formula & symmetry & case & theory & remark & result \\
\hline
RbScTa2O6 & I-42m & - & r²SCAN & - & DOS within ~0.2 eV of E_F 0.614 states/eV per atom \\
HfZrCN & P2/m, monoclinic & -1.5% uniaxial strain along [001], other dimensions held & PBEsol & - & DOS within ~0.2 eV of E_F 0.249 states/eV per atom; strain-induced change in total energy 4.802 meV/atom; uniaxial stress σ (positive in tension) -7.977 GPa \\
TaNb2CN2 & Immm, orthorhombic & +3% biaxial strain in the (001) plane & revPBE & - & DOS within ~0.2 eV of E_F 0.467 states/eV per atom \\
InTaSe4 & P-6m2, hexagonal & - & r2SCAN+D3(BJ) & - & DOS within ~0.2 eV of E_F 0.773 states/eV per atom \\
CaZrPt6B & P4mm & - & LAK & - & DOS within ~0.2 eV of E_F 0.247 states/eV per atom \\
ZrVSe2Te2 & Pm & - & LDA & - & DOS within ~0.2 eV of E_F 0.573 states/eV per atom; spin polarization ratio near the Fermi energy 57.31 %; highest spin magnetic moment among all atomic sites 1.537 Bohr magnetons \\
WCo2 & P-3m1 & on the lattice of WMo2 & r²SCAN & - & DOS within ~0.2 eV of E_F 0.865 states/eV per atom; spin polarization ratio near the Fermi energy -30.96 %; highest spin magnetic moment among all atomic sites 1.971 Bohr magnetons \\
LiFeP & P4/nmm, tetragonal & -1.5% uniaxial strain along [001] & rSCAN & - & DOS within ~0.2 eV of E_F 0.475 states/eV per atom \\
BaNbMnAs2 & I-4m2, tetragonal & - & PBEsol & - & DOS within ~0.2 eV of E_F 0.496 states/eV per atom; spin polarization ratio near the Fermi energy -25.37 %; highest spin magnetic moment among all atomic sites 2.631 Bohr magnetons \\
HfTaNbN3 & I4mm, tetragonal & on the lattice of HfTaNbC3 & PBE & - & DOS within ~0.2 eV of E_F 0.363 states/eV per atom \\
HgPbSTe & P3m1, trigonal & - & rSCAN & - & DOS within ~0.2 eV of E_F 0.038 states/eV per atom \\
rocksalt ScN & Fm-3m, cubic & - & PBE & - & DOS within ~0.2 eV of E_F 0.022 states/eV per atom \\
TiHfCN & R3m, rhombohedral & on the lattice of TiTaCN & PBEsol & - & DOS within ~0.2 eV of E_F 0.280 states/eV per atom; average v_F 7.051 10⁵ m/s \\
VGe2Sb & R3m, rhombohedral & +1.6% biaxial strain in the (0001) plane, other dimensions held & PBE & - & DOS within ~0.2 eV of E_F 0.789 states/eV per atom; average v_F 2.434 10⁵ m/s \\
PbGe9 & Imm2, orthorhombic & - & PBEsol+SOC & - & DOS within ~0.2 eV of E_F 0.082 states/eV per atom \\
Si3CGe2 & P3m1 & +0.75% biaxial strain in the (0001) plane & PBEsol & doubtful & DOS within ~0.2 eV of E_F 0.131 states/eV per atom \\